DFT results

compound & case & theory & remark & out-of-plane electric field in the film (negative if it opposes the polarization) [MV/cm] \\
\hline
orthorhombic (Pca2_1) Hf0.5Zr0.5O2(001) ferroelectric capacitor with Mo(110) electrodes at zero bias & sharp-interface monodomain model, 8 cation planes, ordered alloy supercell, Mo (bcc, Im-3m) strained to the film's in-plane cell, cubic fluorite reference for P & RPBE on r²SCAN+rVV10 geometries & not checked against measurements & -0.4 \\
ferroelectric t-KNbO3(001) (P4mm) between (001)-oriented gold plates with no voltage across them & film 16 cation planes thick, bottom/top terminal layers NbO2/KO, fcc Au electrodes adopting the film's in-plane lattice parameter, abrupt, single-domain, polarization directed toward the upper interface & r²SCAN+rVV10 & not checked against measurements; sensitive to the k-mesh; a band edge is near the Fermi level in r2SCAN+rVV10, so carriers may spill into the film & 3.8 \\
orthorhombic (Pca2_1) ZrO2(001) ferroelectric capacitor with Mo(110) electrodes at zero bias & 8 cation planes thick, bcc Mo strained to fit the film, abrupt single-domain model, polarization counted from cubic fluorite, with 1/2 N added for each outermost cation at its top interface, polarized toward the top interface & RPBE on r²SCAN+rVV10 geometries & not checked against measurements & -2.6 \\
short-circuited Au/o-HfO2/Au heterostructure (polar Pca2_1 phase, all layers (111)-oriented) & single-domain slab with 6 cation planes, fcc gold strained to fit it, atomically abrupt interfaces, polarization measured from the cubic fluorite structure & RPBE on r²SCAN+rVV10 geometries & not checked against measurements; the electrode is strained by up to 7.7%; an electrode reconstructed & -3.5 \\
orthorhombic (Pca2_1) HfO2(111) ferroelectric capacitor with Ru(0001) electrodes at zero bias & 6 cation planes thick, hcp Ru strained to fit the film, abrupt single-domain model, polarization counted from cubic fluorite, with 1/2 O added and 1/2 H added for each outermost cation at its top interface, polarized away from the top interface & PBEsol on r²SCAN+rVV10 geometries & not checked against measurements & -1.2 \\
ferroelectric t-PbZr0.5Ti0.5O3(001) (P4mm) between (001)-oriented rhodium plates with no voltage across them & film of 17 cation planes with PbO ends, ordered alloy supercell, fcc Rh electrodes strained to match it, single polarization domain & LDA on r²SCAN+rVV10 geometries & not checked against measurements; the electrode is strained by up to 6.0%; an interface reacted & 0.1 \\
a shorted capacitor of polar (Pca21) Hf0.5Zr0.5O2 (001) on Ti-ended TiN(111) and under Ta(110) & 8 cation planes thick, ordered alloy, rock-salt TiN and bcc Ta strained to fit the film, abrupt single-domain model, polarization counted from cubic fluorite, polarized toward the top interface & r²SCAN+rVV10 & not checked against measurements & 4.1 \\
ferroelectric Pca2_1 Hf0.5Zr0.5O2(001) film sandwiched between Ti-terminated TiN(111) electrodes under short-circuit conditions & 8 cation planes thick, ordered alloy, rock-salt TiN strained to fit the film, abrupt single-domain model, polarization counted from cubic fluorite, with Sc in place of all the outermost cations and 1/2 O removed for each outermost cation at its top interface, polarized away from the top interface & r²SCAN+rVV10 & not checked against measurements; the film became distorted at an interface & -9.1 \\
ferroelectric Pca2_1 HfO2(001) film sandwiched between N-terminated VN(111) electrodes under short-circuit conditions & thickness: 8 cation planes, electrodes: VN (B1) strained to the film, model: abrupt single-domain, P reference: cubic fluorite & LDA on r²SCAN+rVV10 geometries & not checked against measurements; an electrode reconstructed & 11.0 \\
orthorhombic (Pca2_1) HfO2(001) ferroelectric capacitor with Mo(110) electrodes at zero bias & 8 cation planes thick, bcc Mo strained to fit the film, abrupt single-domain model, polarization counted from cubic fluorite, with 1/2 N added for each outermost cation at its top interface, polarized toward the top interface & TASK on r²SCAN+rVV10 geometries & not checked against measurements & -0.2 \\
shorted W(110)/w-Al0.67Sc0.33N(0001)/Al(111) stack, listed bottom/film/top & 8 cation planes thick, ordered alloy with zigzag chains of the rarer cation, bcc W and fcc Al strained to fit the film, abrupt single-domain model, polarized toward the top interface & r²SCAN+rVV10 & not checked against measurements & 1.2 \\
shorted capacitor of wurtzite Al0.67Sc0.33N (0001) on Mo(110) and under Ru(0001) & 8 cation planes thick, ordered alloy with zigzag chains of the rarer cation, bcc Mo and hcp Ru strained to fit the film, abrupt single-domain model, polarized toward the top interface & PBEsol on r²SCAN+rVV10 geometries & not checked against measurements & 2.9 \\